DFT results

monoclinic Ga2O3, Hf substitutional on Ga next to an O-site vacancy (Hf_Ga–V_O); DFT-HSE06; net spin moment (charge +1): 0 μB